Within r2SCAN+U, CrSiO₃ (space group Pnma, #62) is found to have a largest altermagnetic splitting between spin-up and spin-down bands of 0.05 eV, a mean altermagnetic spin-splitting energy ⟨ΔE⟩ of 0.007 eV and a stabilization energy of the best altermagnetic state over the best non-altermagnetic state of 2.1 meV per magnetic atom. Mn<sub>2</sub>FeCl<sub>6</sub> (space group P2<sub>1</sub>2<sub>1</sub>2) was studied in r2SCAN+U+rVV10, where its largest altermagnetic splitting between spin-up and spin-down bands equals 0.39 eV, its mean altermagnetic spin-splitting energy ⟨ΔE⟩ equals 0.087 eV and its stabilization energy of the best altermagnetic state over the best non-altermagnetic state equals 4.9 meV per magnetic atom. Within r2SCAN, FeRuO4 (space group I41md) is found to have a largest altermagnetic splitting between spin-up and spin-down bands of 0.67 eV, a mean altermagnetic spin-splitting energy ⟨ΔE⟩ of 0.124 eV and a stabilization energy of the best altermagnetic state over the best non-altermagnetic state of 46.8 meV per magnetic atom. Within r2SCAN+U, CrVCl<sub>2</sub>F<sub>4</sub> (space group C2/c) is found to have a largest altermagnetic splitting between spin-up and spin-down bands of 0.21 eV, a mean altermagnetic spin-splitting energy ⟨ΔE⟩ of 0.062 eV and a stabilization energy of the best altermagnetic state over the best non-altermagnetic state of 0.7 meV per magnetic atom.